First-principles data

Compound  System  Functional  Remark  Minimum adsorbate–surface O–Ru distance [angstrom]  Longest C–H bond in the adsorbed species [angstrom]  d_C–C of the adsorbed species [angstrom]  d_C–O of the adsorbed species [angstrom]
CH3CH2O adsorbed on Ru(0001) precovered with 2.5 acac per nm²  1.59 nm² cell, acac: acetylacetonate  rev-vdW-DF2  an adsorbed state may be short-lived  2.12  1.11  1.52  1.44